Zn2MoO4(SeO3) (P21) | DFT-r2SCAN | mean Zn Bader volume 9.8 Å³ | mean Mo Bader volume 10.8 Å³ | mean Se Bader volume 15.4 Å³ | mean O Bader volume 15.3 Å³
Al₄Fe (C2/c) | DFT-r2SCAN | mean Fe Bader volume 40.5 Å³ | mean Al Bader volume 11.1 Å³
NpAsS (P21/m) | DFT-r2SCAN | mean Np Bader volume 19.9 Å³ | mean As Bader volume 22.1 Å³ | mean S Bader volume 23.7 Å³
SnAl₃In₂Sr₅ (P6̄m2) | DFT-r2SCAN | mean Sr Bader volume 22.5 Å³ | mean In Bader volume 40.9 Å³ | mean Al Bader volume 24.3 Å³ | mean Sn Bader volume 63.6 Å³
C₁₃H₁₆FN₅O₂S₂ (P1̄) | r2SCAN+rVV10 | mean C Bader volume 9.5 Å³ | mean H Bader volume 5.8 Å³ | mean O Bader volume 18.2 Å³ | mean N Bader volume 14.0 Å³ | mean S Bader volume 14.8 Å³ | mean F Bader volume 14.9 Å³
Pt₁₂PdMn₃ (P4/mmm) | DFT-r2SCAN | mean Mn Bader volume 9.5 Å³ | mean Pd Bader volume 13.6 Å³ | mean Pt Bader volume 16.5 Å³
Cd₂Mg₂KAs₃ (R3̄m) | r2SCAN+rVV10 | mean K Bader volume 21.3 Å³ | mean Mg Bader volume 7.3 Å³ | mean Cd Bader volume 24.0 Å³ | mean As Bader volume 39.3 Å³
AuTaS2 (P-6m2) | DFT-r2SCAN | mean Au Bader volume 23.1 Å³ | mean Ta Bader volume 13.2 Å³ | mean S Bader volume 19.0 Å³
Cu₄La₄O₄SeS₃ (P4mm) | DFT-r2SCAN | mean La Bader volume 19.1 Å³ | mean Cu Bader volume 13.0 Å³ | mean O Bader volume 12.9 Å³ | mean Se Bader volume 26.4 Å³ | mean S Bader volume 23.0 Å³
Fe₄V₅P₄ (I4/m) | DFT-r2SCAN | mean V Bader volume 10.2 Å³ | mean Fe Bader volume 10.7 Å³ | mean P Bader volume 16.1 Å³
VNbAs (Pnma) | DFT-r2SCAN | mean Nb Bader volume 15.3 Å³ | mean V Bader volume 11.3 Å³ | mean As Bader volume 18.9 Å³
NpAg₃S₄ (P2/c) | DFT-r2SCAN | mean Ag Bader volume 18.0 Å³ | mean Np Bader volume 18.7 Å³ | mean S Bader volume 22.5 Å³
CsPTeO₅ (P1̄) | DFT-r2SCAN | mean Cs Bader volume 36.5 Å³ | mean P Bader volume 2.9 Å³ | mean Te Bader volume 18.3 Å³ | mean O Bader volume 16.3 Å³
MoNa₃KO₅ (C2/m) | DFT-r2SCAN | mean K Bader volume 19.0 Å³ | mean Na Bader volume 8.6 Å³ | mean Mo Bader volume 10.0 Å³ | mean O Bader volume 18.0 Å³
Ti5NbN6 (C2/m) | DFT-r2SCAN | mean Ti Bader volume 7.7 Å³ | mean Nb Bader volume 10.8 Å³ | mean N Bader volume 11.2 Å³
SnNiLa₃ (P6₃/mmc) | DFT-r2SCAN | mean La Bader volume 26.1 Å³ | mean Ni Bader volume 20.6 Å³ | mean Sn Bader volume 44.3 Å³
Au₃Ca₂Sr₂ (R3̄m) | DFT-r2SCAN | mean Sr Bader volume 23.1 Å³ | mean Ca Bader volume 15.3 Å³ | mean Au Bader volume 42.2 Å³
BeBaBr₄ (Pnna) | r2SCAN+rVV10 | mean Ba Bader volume 27.2 Å³ | mean Be Bader volume 2.1 Å³ | mean Br Bader volume 38.0 Å³
PdPtCu14 (Amm2) | DFT-r2SCAN | mean Pd Bader volume 14.8 Å³ | mean Pt Bader volume 17.1 Å³ | mean Cu Bader volume 11.5 Å³
V6Ru5Rh (C2/m) | DFT-r2SCAN | mean V Bader volume 9.4 Å³ | mean Ru Bader volume 17.5 Å³ | mean Rh Bader volume 17.6 Å³
Cs₂PdS₂O₈ (P1̄) | DFT-r2SCAN | mean Cs Bader volume 37.0 Å³ | mean Pd Bader volume 19.2 Å³ | mean S Bader volume 3.6 Å³ | mean O Bader volume 16.6 Å³
La2RhPt4Sn3 (P-4m2) | DFT-r2SCAN | mean La Bader volume 21.5 Å³ | mean Rh Bader volume 19.8 Å³ | mean Pt Bader volume 23.4 Å³ | mean Sn Bader volume 19.6 Å³
AgCuY₃ (Cmcm) | DFT-r2SCAN | mean Y Bader volume 20.8 Å³ | mean Cu Bader volume 27.5 Å³ | mean Ag Bader volume 31.2 Å³
Hf₄GeP₇ (Pm) | DFT-r2SCAN | mean Hf Bader volume 12.5 Å³ | mean Ge Bader volume 16.1 Å³ | mean P Bader volume 19.0 Å³